Computed values

## the aqueous cleavage of the Si-H bond of Si(SiH3)F2-H (a cluster model of silicon) by NH2O⁻, 3 further explicit waters, etchant at 1 mol/L, an alternative to the lowest path found, associative path
PBE0-D3(BJ)/SMD//B3LYP-D4 results
remark: this method missed its lab check; rough, as a constrained structure stands in for a saddle
Gibbs energy barrier at 25 °C (largest rise from the reactants or any minimum reached first): 52.2 kJ/mol

## cleavage of the Si–O bond by aqueous F⁻ in the Si(OH)2F-OSiH3 cluster model of SiO2, associative pathway, 2 additional explicit waters, etchant concentration 1 mol/L
ωB97M-V/SMD//B3LYP-D4 results
remark: this method missed its lab check
Gibbs energy barrier at 25 °C (largest rise from the reactants or any minimum reached first): 55.0 kJ/mol
log10 of the Eyring rate per bond in s⁻¹ (25 °C, 1 mol/L of etchant): 3.2
log10 of the second-order Eyring rate constant per bond in L mol⁻¹ s⁻¹ (25 °C, dilute limit): 5.9

## H3PO4 pathway for Si–O cleavage of the SiO_xN_y model cluster Si(OSiH3)2(NH2)-OSiH3 in water, 3 extra explicit H2O, [etchant] = 1 M, second alternative to the lowest path found, associative
ωB97M-V/C-PCM//B3LYP-D4 results
remark: this method missed its lab check
Gibbs energy barrier at 25 °C (largest rise from the reactants or any minimum reached first): 62.4 kJ/mol

## Si–O bond hydrolysis of SiH3-OH in water, microsolvated by 3 additional waters, in pure water, associative channel
ωB97M-V/C-PCM//B3LYP-D4 results
remark: this method missed its lab check
Gibbs energy barrier at 25 °C (largest rise from the reactants or any minimum reached first): 101.2 kJ/mol
log10 of the Eyring rate per bond in s⁻¹ (25 °C, in pure water): -4.9